DFT results

According to PBEsol on r2SCAN+rVV10 geometries, a free-standing (001) film of 6 cation layers cut from monoclinic (P21/c) Hf0.5Zr0.5O2 (Hf and Zr in alternate planes, 2×1 cell, bare, doped with 1 Si for Hf per 53 Å² cell, dopants in the outermost cation layer at the face with the lower vacuum level before doping) (remark: not checked against measurements; includes a lasting rearrangement of the host) has a ΔE_sol (reactant α-cristobalite, product m-HfO2) of -0.475 eV per Si and a Δ(ΔE_vac) on doping (higher minus lower vacuum-level face of the undoped film) of -0.70 eV.